Computed values

Within DFT (r2SCAN), the (101̄0) face of B1 Fe1 Ta1 (P6̄2m) is found to have a specific surface energy of 3.5 J/m².
The (102) face of As1 F1 Sr1 Zn1 (P4/nmm) was studied in r²SCAN+rVV10, where its specific surface energy equals 0.7 J/m².
The (112̄2) face of C14 Laves phase ScTc₂ (P6₃/mmc) was studied in DFT (r2SCAN), where its specific surface energy equals 2.5 J/m².
The (100) face of ordoñezite (ZnSb₂O₆) was studied in DFT (r2SCAN), where its specific surface energy equals 1.3 J/m².
The (100) face of Nb4 O6 Sr1 (P4/mmm) was studied in DFT (r2SCAN), where its specific surface energy equals 1.4 J/m².
The (001) face of ordered Mg₀.₂₅Zn₀.₇₅O (I4/mmm) was studied in DFT (r2SCAN), where its specific surface energy equals 0.9 J/m².
Within DFT (r2SCAN), the (211) face of Fe3 Mn13 (Amm2) is found to have a specific surface energy of 1.9 J/m².
The (113) face of Au3 Ga4 Sr1 (P4/mmm) was studied in DFT (r2SCAN), where its specific surface energy equals 0.8 J/m².
Within DFT (r2SCAN), the (101) face of Si4 Th3 (Immm) is found to have a specific surface energy of 1.1 J/m².
The (0001) face of Be2 Mg1 P2 (P3̄m1) was studied in DFT (r2SCAN), where its specific surface energy equals 0.6 J/m².
Within DFT (r2SCAN), the (310) face of cubic MnV₂O₄ (remark: may be polar) is found to have a specific surface energy of 1.5 J/m².
Within DFT (r2SCAN), the (101) surface of In4GeS3 (I4/mmm) is found to have a specific surface energy of 0.5 J/m².